DFT results

NbInC2 [P6_3mc] ((11-20) biaxial strain, ε = +2.4%) was studied in PBEsol (remark: doubtful), where its electron effective mass m* equals 0.68 m₀.
anti-CdCl2-type cesium oxide [R-3m] ((0001)-plane biaxial strain: -3.6%, cell clamped out of plane) was studied in PBE, where its electron effective mass m* equals 0.49 m₀.
PbSiCl6 [P312] was studied in r²SCAN, where its electron effective mass m* equals 1.34 m₀.
ordered SrZr0.5Ti0.5O3 [P4/mmm] (at 15 GPa) was studied in PBE, where its electron effective mass m* equals 0.57 m₀.